compound & space group & case & functional & remark & result \\
\hline
orthorhombic NiMo$_{3}$B$_{3}$ & Cmcm & crystal structure from r²SCAN, cell edges a, b, c in order of increasing length & r²SCAN + Boltzmann transport with a constant mean free path & this method missed its lab check & apparent carrier concentration from the magnitude of the mean Hall coefficient at 295 K 2.64 ×10²² cm⁻³; μ$_{H}$(295 K) per nm of mean free path 1.64 cm²/(V s) \\
L12 Ir$_{3}$Hf & - & DFT-r2SCAN optimised crystal structure & LAK + Boltzmann transport with a constant mean free path & the same calculation in r2SCAN missed its lab check & apparent carrier concentration from the magnitude of the mean Hall coefficient at 295 K 3.30 ×10²² cm⁻³; μ$_{H}$(295 K) per nm of mean free path 2.13 cm²/(V s) \\
Ta2V3Si & P63/mmc & r2SCAN structure & r²SCAN + Boltzmann transport with a constant mean free path & this method missed its lab check & apparent carrier concentration from the magnitude of the mean Hall coefficient at 295 K 5.54 ×10²² cm⁻³; μ$_{H}$(295 K) per nm of mean free path 0.918 cm²/(V s) \\
tetragonal NbTe$_{4}$ & P4/mcc & DFT-r2SCAN optimised crystal structure & r²SCAN+SOC + Boltzmann transport with a constant mean free path & the same calculation in r2SCAN missed its lab check; without dispersion, so weakly bound layers or chains may lie too far apart; so anisotropic that a polycrystal's value can lie far from the mean & apparent carrier concentration from the magnitude of the mean Hall coefficient at 295 K 0.360 ×10²² cm⁻³; μ$_{H}$(295 K) per nm of mean free path 3.97 cm²/(V s) \\
tetragonal Sn$_{3}$Sr$_{5}$ & I4/mcm & DFT-r2SCAN optimised crystal structure & HSE06 + Boltzmann transport with a constant mean free path & the same calculation in r2SCAN missed its lab check; the structure isn't fully relaxed; its Fermi surface is small, so slight doping could change this greatly & apparent carrier concentration from the magnitude of the mean Hall coefficient at 295 K 0.0245 ×10²² cm⁻³; μ$_{H}$(295 K) per nm of mean free path 3.85 cm²/(V s) \\
hexagonal ZnPdY & P$\bar{6}$2m & DFT-r2SCAN optimised crystal structure & r²SCAN + Boltzmann transport with a constant mean free path & this method missed its lab check; so anisotropic that a polycrystal's value can lie far from the mean & apparent carrier concentration from the magnitude of the mean Hall coefficient at 295 K 5.01 ×10²² cm⁻³; μ$_{H}$(295 K) per nm of mean free path 0.870 cm²/(V s) \\
orthorhombic Sr$_{2}$LiGe$_{3}$ & Pnnm & r²SCAN geometry, c < a < b setting & PBEsol + Boltzmann transport with a constant mean free path & the same calculation in r2SCAN missed its lab check; so anisotropic that a polycrystal's value can lie far from the mean; numerically unsure, as it hardly conducts in one direction & apparent carrier concentration from the magnitude of the mean Hall coefficient at 295 K 0.547 ×10²² cm⁻³ \\
CaPdIn4 & Cmcm & r2SCAN structure, axes a < c < b & r²SCAN+SOC + Boltzmann transport with a constant mean free path & the same calculation in r2SCAN missed its lab check & apparent carrier concentration from the magnitude of the mean Hall coefficient at 295 K 3.31 ×10²² cm⁻³; μ$_{H}$(295 K) per nm of mean free path 1.13 cm²/(V s) \\
tetragonal Ga$_{3}$Nb$_{5}$ & I4/mcm & DFT-r2SCAN optimised crystal structure & HSE06 + Boltzmann transport with a constant mean free path & the same calculation in r2SCAN missed its lab check; may not be converged; so anisotropic that a polycrystal's value can lie far from the mean & apparent carrier concentration from the magnitude of the mean Hall coefficient at 295 K 3.42 ×10²² cm⁻³; μ$_{H}$(295 K) per nm of mean free path 0.805 cm²/(V s) \\
hexagonal AlPdLu & P$\bar{6}$2m & DFT-r2SCAN optimised crystal structure & r²SCAN + Boltzmann transport with a constant mean free path & this method missed its lab check; the bands' parts of the mean Hall coefficient nearly cancel, so unequal scattering could change even its sign; so anisotropic that a polycrystal's value can lie far from the mean & apparent carrier concentration from the magnitude of the mean Hall coefficient at 295 K 9.92 ×10²² cm⁻³; μ$_{H}$(295 K) per nm of mean free path 0.508 cm²/(V s) \\
orthorhombic Nb$_{5}$B$_{6}$ & Cmmm & r2SCAN-optimized geometry with lattice parameters a < c < b & LAK + Boltzmann transport with a constant mean free path & the same calculation in r2SCAN missed its lab check & apparent carrier concentration from the magnitude of the mean Hall coefficient at 295 K 2.18 ×10²² cm⁻³; μ$_{H}$(295 K) per nm of mean free path 2.26 cm²/(V s) \\
hexagonal GeNb$_{3}$S$_{6}$ & P6$_{3}$/mcm & DFT-r2SCAN optimised crystal structure & PBEsol + Boltzmann transport with a constant mean free path & the same calculation in r2SCAN missed its lab check; so anisotropic that a polycrystal's value can lie far from the mean & apparent carrier concentration from the magnitude of the mean Hall coefficient at 295 K 0.504 ×10²² cm⁻³; μ$_{H}$(295 K) per nm of mean free path 3.58 cm²/(V s) \\
Pd5B2 & C2/c & r2SCAN structure, axes b < c < a & r²SCAN + Boltzmann transport with a constant mean free path & this method missed its lab check; the bands' parts of the mean Hall coefficient nearly cancel, so unequal scattering could change even its sign & apparent carrier concentration from the magnitude of the mean Hall coefficient at 295 K 8.77 ×10²² cm⁻³; μ$_{H}$(295 K) per nm of mean free path 0.471 cm²/(V s) \\
SrCu2Sb2 & P4/nmm & r2SCAN structure & r²SCAN + Boltzmann transport with a constant mean free path & this method missed its lab check; so anisotropic that a polycrystal's value can lie far from the mean & apparent carrier concentration from the magnitude of the mean Hall coefficient at 295 K 1.13 ×10²² cm⁻³; μ$_{H}$(295 K) per nm of mean free path 2.87 cm²/(V s) \\
LaMgRh & Pnma & r2SCAN structure, axes b < a < c & LAK + Boltzmann transport with a constant mean free path & the same calculation in r2SCAN missed its lab check; so anisotropic that a polycrystal's value can lie far from the mean & apparent carrier concentration from the magnitude of the mean Hall coefficient at 295 K 1.79 ×10²² cm⁻³; μ$_{H}$(295 K) per nm of mean free path 1.30 cm²/(V s) \\
orthorhombic NiLuSi$_{2}$ & Cmcm & r2SCAN-optimized geometry with lattice parameters a < c < b & r²SCAN + Boltzmann transport with a constant mean free path & this method missed its lab check & apparent carrier concentration from the magnitude of the mean Hall coefficient at 295 K 3.55 ×10²² cm⁻³; μ$_{H}$(295 K) per nm of mean free path 1.24 cm²/(V s) \\
tetragonal Ga$_{2}$Cd$_{2}$Sr & I4/mmm & DFT-r2SCAN optimised crystal structure & LAK + Boltzmann transport with a constant mean free path & the same calculation in r2SCAN missed its lab check & apparent carrier concentration from the magnitude of the mean Hall coefficient at 295 K 3.38 ×10²² cm⁻³; μ$_{H}$(295 K) per nm of mean free path 1.24 cm²/(V s) \\
orthorhombic Al$_{2}$NiY & Cmcm & r2SCAN-optimized geometry with lattice parameters a < c < b & PBEsol + Boltzmann transport with a constant mean free path & the same calculation in r2SCAN missed its lab check; so anisotropic that a polycrystal's value can lie far from the mean & apparent carrier concentration from the magnitude of the mean Hall coefficient at 295 K 2.67 ×10²² cm⁻³; μ$_{H}$(295 K) per nm of mean free path 1.34 cm²/(V s) \\
tetragonal Os$_{2}$LuSi$_{2}$ & I4/mmm & DFT-r2SCAN optimised crystal structure & PBEsol + Boltzmann transport with a constant mean free path & the same calculation in r2SCAN missed its lab check & apparent carrier concentration from the magnitude of the mean Hall coefficient at 295 K 3.39 ×10²² cm⁻³; μ$_{H}$(295 K) per nm of mean free path 1.58 cm²/(V s) \\
trigonal AlLaSi$_{2}$ & P$\bar{3}$m1 & DFT-r2SCAN optimised crystal structure & HSE06 + Boltzmann transport with a constant mean free path & the same calculation in r2SCAN missed its lab check; so anisotropic that a polycrystal's value can lie far from the mean & apparent carrier concentration from the magnitude of the mean Hall coefficient at 295 K 0.524 ×10²² cm⁻³; μ$_{H}$(295 K) per nm of mean free path 4.72 cm²/(V s) \\
cubic RhSr$_{2}$ & Fm$\bar{3}$m & DFT-r2SCAN optimised crystal structure & LAK + Boltzmann transport with a constant mean free path & the same calculation in r2SCAN missed its lab check; the lattice has imaginary phonons at 295 K in one or more functionals & apparent carrier concentration from the magnitude of the mean Hall coefficient at 295 K 5.46 ×10²² cm⁻³; μ$_{H}$(295 K) per nm of mean free path 0.684 cm²/(V s) \\
MgZn2-type BaNa$_{2}$ & - & DFT-r2SCAN optimised crystal structure & r²SCAN + Boltzmann transport with a constant mean free path & this method missed its lab check; a lower, magnetic state may exist; the bands' parts of the mean Hall coefficient nearly cancel, so unequal scattering could change even its sign & apparent carrier concentration from the magnitude of the mean Hall coefficient at 295 K 0.533 ×10²² cm⁻³; μ$_{H}$(295 K) per nm of mean free path 3.05 cm²/(V s) \\
hexagonal AlNiLu & P$\bar{6}$2m & DFT-r2SCAN optimised crystal structure & r²SCAN+SOC + Boltzmann transport with a constant mean free path & the same calculation in r2SCAN missed its lab check; so anisotropic that a polycrystal's value can lie far from the mean & apparent carrier concentration from the magnitude of the mean Hall coefficient at 295 K 7.51 ×10²² cm⁻³; μ$_{H}$(295 K) per nm of mean free path 0.683 cm²/(V s) \\
orthorhombic K$_{4}$P$_{3}$ & Cmcm & crystal structure from r²SCAN, cell edges a, b, c in order of increasing length & LAK + Boltzmann transport with a constant mean free path & the same calculation in r2SCAN missed its lab check; without dispersion, so weakly bound layers or chains may lie too far apart; so anisotropic that a polycrystal's value can lie far from the mean; numerically unsure, as it hardly conducts in one direction & apparent carrier concentration from the magnitude of the mean Hall coefficient at 295 K 0.163 ×10²² cm⁻³ \\
orthorhombic NiNbTe$_{5}$ & Cmcm & crystal structure from r²SCAN, cell edges a, b, c in order of increasing length & r²SCAN+SOC + Boltzmann transport with a constant mean free path & the same calculation in r2SCAN missed its lab check; without dispersion, so weakly bound layers or chains may lie too far apart; so anisotropic that a polycrystal's value can lie far from the mean & apparent carrier concentration from the magnitude of the mean Hall coefficient at 295 K 0.684 ×10²² cm⁻³; μ$_{H}$(295 K) per nm of mean free path 2.26 cm²/(V s) \\
LaIrSi & P213 & r2SCAN structure & r²SCAN + Boltzmann transport with a constant mean free path & this method missed its lab check & apparent carrier concentration from the magnitude of the mean Hall coefficient at 295 K 0.733 ×10²² cm⁻³; μ$_{H}$(295 K) per nm of mean free path 2.53 cm²/(V s) \\
orthorhombic PdZr & Cmcm & r2SCAN-optimized geometry with lattice parameters a < c < b & r²SCAN + Boltzmann transport with a constant mean free path & this method missed its lab check; the lattice has imaginary phonons at 295 K in one or more functionals & apparent carrier concentration from the magnitude of the mean Hall coefficient at 295 K 2.93 ×10²² cm⁻³; μ$_{H}$(295 K) per nm of mean free path 1.20 cm²/(V s) \\
orthorhombic Pd$_{2}$Mg & Pnma & r²SCAN geometry, b < a < c setting & LAK + Boltzmann transport with a constant mean free path & the same calculation in r2SCAN missed its lab check; so anisotropic that a polycrystal's value can lie far from the mean & apparent carrier concentration from the magnitude of the mean Hall coefficient at 295 K 1.97 ×10²² cm⁻³; μ$_{H}$(295 K) per nm of mean free path 1.79 cm²/(V s) \\
NbPtSi & Pnma & r2SCAN structure, axes b < a < c & HSE06 + Boltzmann transport with a constant mean free path & the same calculation in r2SCAN missed its lab check & apparent carrier concentration from the magnitude of the mean Hall coefficient at 295 K 1.45 ×10²² cm⁻³; μ$_{H}$(295 K) per nm of mean free path 2.05 cm²/(V s) \\
orthorhombic Zn$_{3}$Lu & Pnma & r²SCAN geometry, b < a < c setting & r²SCAN+SOC + Boltzmann transport with a constant mean free path & the same calculation in r2SCAN missed its lab check & apparent carrier concentration from the magnitude of the mean Hall coefficient at 295 K 2.18 ×10²² cm⁻³; μ$_{H}$(295 K) per nm of mean free path 1.73 cm²/(V s) \\
tetragonal NiLuBC & P4/nmm & DFT-r2SCAN optimised crystal structure & LAK + Boltzmann transport with a constant mean free path & the same calculation in r2SCAN missed its lab check & apparent carrier concentration from the magnitude of the mean Hall coefficient at 295 K 1.49 ×10²² cm⁻³; μ$_{H}$(295 K) per nm of mean free path 1.72 cm²/(V s) \\
orthorhombic Al$_{2}$CoY & Cmcm & r2SCAN-optimized geometry with lattice parameters a < c < b & PBEsol + Boltzmann transport with a constant mean free path & the same calculation in r2SCAN missed its lab check & apparent carrier concentration from the magnitude of the mean Hall coefficient at 295 K 5.18 ×10²² cm⁻³; μ$_{H}$(295 K) per nm of mean free path 0.922 cm²/(V s) \\